Calculated properties

HfWS2Se2 (P-6m2)
functional: PBE
remark: doubtful: it includes the strain energy of another functional's geometry
formation energy: -0.90 eV per atom

VHfTi2Si8 (C222)
functional: PBEsol
formation energy: -0.63 eV per atom